Computed values

Crystal, Space group, System, Theory, Result
BiInSn, #216, -, LDA, D(E) averaged from about 0.2 eV below to about 0.2 eV above EF 0.659 states/eV per atom; ⟨vF⟩ 8.906 10⁵ m/s
ordered Na0.5Li1.5SrO2, #8, -, PBEsol, E_f -2.08 eV atom⁻¹
Ba2GeO6Zr, #225, same cell size and shape as Ba2ZrSnO6, r²SCAN, average distance from each atom to its closest neighbor 2.208 Å; average of the 6 shortest interatomic distances from the Ge site 2.003 Å
Cd2PtAg, P4/mmm, -, SevenNet-l3i5 (machine-learned potential), V/N 18.5 A^3/atom
BaGeN2, #129, -, PBEsol, E_f -0.39 eV atom⁻¹
ordered Cd0.75Zn0.25Te, #156, -, PBEsol, stiffness matrix element C13 28.23 GPa; stiffness matrix element C33 78.32 GPa; stiffness matrix element C44 12.72 GPa; Poisson's ratio (Voigt–Reuss–Hill average) 0.341; longitudinal wave speed cL in a polycrystal 3.285 km/s; isotropic aggregate VS 1.615 km/s
Ba2HN2, #15, "ε_biax = +2% in the (001) plane, all other strains zero", r²SCAN, D(E) averaged from about 0.2 eV below to about 0.2 eV above EF 0.413 states/eV per atom; E_strain 3.329 meV atom⁻¹; average of the two in-plane principal stresses (tension taken as positive) 1.171 GPa
SrCaCd2Sn2, P3m1, -, r²SCAN, E_f -0.61 eV atom⁻¹
Br4Cu2Fe, #121, -, HSE06, E_f -0.76 eV atom⁻¹
ordered ZnS0.4Se0.2Te0.4, #160, -, HSE06, theoretical band-gap energy 1.34 eV
ordered La3As1.5P0.5, #8, -, r²SCAN, V/N 33.7 A^3/atom
Al4FeHf3, #123, -, PET-OMat-S (machine-learned potential), V/N 17.0 A^3/atom